First-principles data

Compound, Case, Functional, "Near-Fermi-level density of states (DOS, window half-width ≈ 0.2 eV) [states/eV per atom]"
CaLaPd4Ga2, "thin (11-20)-oriented layer, about 9 Å thick, with barium in place of the outermost calcium", vdW-DF-cx, 0.581